{"compound": "amorphous multicomponent oxide with In, Ga and Zn cations in a mole ratio of 1:3:6", "system": "O atom (bonded to 1 Ga and 3 Zn; 3.25 Å from the defect) at interstitial H (charge -1; as H on metal; nearest metals Zn at 1.7 Å, Zn at 1.7 Å, Zn at 2.9 Å, Ga at 3.0 Å and Zn at 3.3 Å)", "method": "DFT-r2SCAN", "remark": "not checked against measurements; a learned potential made the glass; usually not the lowest form at this charge; includes a lasting rearrangement of the glass; without the cell's charged background, about 0.2 eV higher per unit of positive charge; with the core hole its sign may differ", "initial-state oxygen 1s core-electron binding energy minus its mean value in the film without defects [eV]": 0.42, "O 1s binding energy shift without final-state effects, relative to the same atom in the absence of the defect [eV]": 0.05}
{"compound": "dipolar dissociation (DD) channel e⁻ + CHFBr → F⁻ + [CHBr]⁺ + e⁻ (gas phase)", "method": "PBE0-D3(BJ)//ωB97X-D3(BJ)", "remark": "not checked against measurements", "thermochemical threshold at 0 K [eV]": 10.65}
{"compound": "Si-terminated tetragonal MoSi2(112) with an adlayer of P atoms", "system": "cell cross-section 1.24 nm^2", "method": "rev-vdW-DF2", "remark": "not checked against measurements; the surface itself rearranges", "mean energy of formation per adsorbate from PH3(g) and H2(g) at 7.3 per nm² [eV]": -0.78}
{"compound": "hydroxylated (101) surface of α-cristobalite SiO2, 4.9 OH nm⁻², all single silanols", "system": "reaction O-SiHCl2* + H2O → O-SiHCl(OH)* + HCl (co-reactant's ligand exchange; following O-H* + SiHCl3 → O-SiHCl2* + HCl; the grafted Si is bonded to one O of the surface), periodic surface cell, 1.63 nm²", "method": "r²SCAN+rVV10", "remark": "the saddle covers only part of the step", "ZPE shift of the forward reaction barrier, from the adsorbed state [eV]": 0.00, "ZPE contribution to the saddle-point energy relative to the separated reactants [eV]": 0.12}
{"compound": "low-density amorphous structure of InGaZnO4 at 5.53 grams per cubic centimetre", "system": "O atom (of a hydroxyl; neighbours Zn at 2.05 Å (which has 4 O), In at 2.16 Å (6 O), In at 2.57 Å (6 O); H at 0.968 Å; 0.97 Å from the defect) at interstitial H (charge +1; as a hydroxyl; nearest metals Zn at 2.4 Å, In at 2.6 Å, In at 2.7 Å, Ga at 2.9 Å and In at 3.4 Å)", "method": "LAK ΔSCF on r²SCAN geometries", "remark": "a learned potential made the glass; includes a lasting rearrangement of the glass; without the cell's charged background, about 0.2 eV higher per unit of positive charge", "O 1s core-level shift (CLS) from the mean O binding energy in the pristine film [eV]": 1.22}
{"compound": "isolated Ru adatom on a 1T-SnS2 monolayer", "method": "transition-state theory on rev-vdW-DF2 with r²SCAN+rVV10's prefactor", "remark": "the same calculation in r2SCAN+rVV10 missed its lab check on barriers; assumes that the spin changes freely along the path; functionals disagree on its spin", "Γ_hop per path in the easiest direction at 25 °C [s⁻¹]": 1.2e-30, "Γ_hop per path in the easiest direction at 100 °C [s⁻¹]": 4.8e-22, "Γ_hop per path in the easiest direction at 250 °C [s⁻¹]": 3.1e-12, "Γ_hop per path in the easiest direction at 400 °C [s⁻¹]": 8.8e-07}
{"compound": "N2 interstitial in amorphous In-Zn oxide with a cation ratio of In:Zn = 1:3", "system": "site beside a cavity, molecular N2 when q = 0, no metal–N bond at either end, n-type limit with EF at the CBM, vs. N2 gas", "method": "DD-PBE0", "remark": "a learned potential made the glass; not checked against measurements; without dispersion; one site in one model", "E_form, charge state 0 [eV]": 1.70}
{"compound": "antiparallel bilayer of InSe in AbbA CbbC stacking", "system": "sites labeled bottom to top, uppercase for anions and lowercase for cations", "method": "r²SCAN+rVV10", "vertical separation between the closest atomic planes of neighboring layers [angstrom]": 3.097, "rigid-layer shear mode frequency [cm-1]": 13.0, "rigid-layer LBM frequency [cm-1]": 21.6}